Crystal; Case; Functional; Remark; Result
pristine W(110); "N atom (in C4H12N2Ti; bonded to 2 C and Ti, and to W of the surface) of the adsorbed product of the step Ti(NMe2)3* → Ti(NMe2)2* + NMe2* (earlier: Ti(NMe2)4 dissociates at its bond to NMe2), adsorbed at a surface density of 0.88 × 10¹⁴ per cm²"; r²SCAN+rVV10; the product may have lower forms; "r(N-C) 1.47 angstrom; r(N-Ti) 2.08 angstrom; interatomic distance of the N-W bond (adsorbate to substrate) 2.17 angstrom; height z (z = 0 at the top heavy atom of the adsorbate-free surface) 2.3 angstrom"
bare α-quartz SiO2(0001), closed by siloxane bridges; "N atom (in C2H6N; bonded to 2 C, and to Si of the surface) of the adsorbed product of the step SiMe3(NMe2) → SiMe3* + NMe2*, coverage 0.70 per nm²"; r²SCAN+rVV10; the product may have lower forms; "r(N-C) 1.46 angstrom; interatomic distance of the N-Si bond (adsorbate to substrate) 1.72 angstrom; height z (z = 0 at the top heavy atom of the adsorbate-free surface) 1.4 angstrom"
hydroxylated wurtzite ZnO(0001), with 5.6 bridging OH per nm²; "N atom (in C4H13N2Si; bonded to 2 C and Si; one of 2 alike) of the adsorbed product of the step O-H* + SiH(NMe2)3 → O-SiH(NMe2)2* + HNMe2, coverage 0.92 per nm²"; r²SCAN+rVV10; "the slab has an unscreened polarization field; the product may have lower forms"; "r(N-C) 1.45 angstrom; r(N-Si) 1.73 angstrom; height z (z = 0 at the top heavy atom of the adsorbate-free surface) 2.1 angstrom"
pristine Al(111); "N atom (in C6H18N3Sn; bonded to 2 C and Sn, and to Al of the surface; one of 2 alike) of reacted Sn(NMe2)4 (split into C6H18N3Sn (on Al) and C2H6N (on Al)), adsorbed at a surface density of 0.91 × 10¹⁴ per cm²"; r²SCAN+rVV10; other products may be lower; "r(N-C) 1.46 angstrom; r(N-Sn) 2.48 angstrom; interatomic distance of the N-Al bond (adsorbate to substrate) 1.94 angstrom; height z (z = 0 at the top heavy atom of the adsorbate-free surface) 2.4 angstrom"
a-Ta2O5 with OH coverage of 4.7 nm⁻²; "N atom (in C7H12HfNO; bonded to 2 C and Hf; accepting an H bond from O) of the adsorbed product of the step O-Hf(C5H5)(NMe2)2* + H2O → O-Hf(C5H5)(NMe2)(OH)* + HNMe2 (earlier: HfCp(NMe2)3 binds at O-H and loses NMe2 as HNMe2), adsorbed at a surface density of 0.79 × 10¹⁴ per cm²"; r²SCAN+rVV10; "one small patch, and a learned potential made the glass; the surface is metastable, as it has a lower form; the product may have lower forms"; "r(N-C) 1.46 angstrom; r(N-Hf) 2.05 angstrom; H-bond distance as acceptor, measured to the H on the donor O 1.98 angstrom; height z (z = 0 at the top heavy atom of the adsorbate-free surface) 0.1 angstrom"